Simulation summary

We ran PBEsol on wurtzite cadmium telluride and found that its bulk modulus B0 is 41 GPa. Experiment gives CdTe (cubic, F-43m) a bulk modulus of 42.4 GPa (298 K).
We ran LDA on ordered Sn₀.₅Si₀.₅C [P-4m2] and found that its calculated lowest direct band-gap energy E_dir is 2.046 eV.